Computed values

| crystal | space group | system | theory | result |
|---|---|---|---|---|
| Ga3CuAs2Se2 | P-4m2, no. 115 | - | r2SCANh | mean atomic volume 22.2 Å³ per atom |
| Co2BaN2 | I4/mcm, no. 140 | (001) facet | r²SCAN | WF 1.53 eV |
| CdCu2SiTeS3 | Cm, no. 8 | - | DD-r2SCANH with spin-orbit coupling | computed band gap 1.83 eV |
| In3NbTi4 | P4/mmm, no. 123 | - | r²SCAN | bulk modulus K 118 GPa |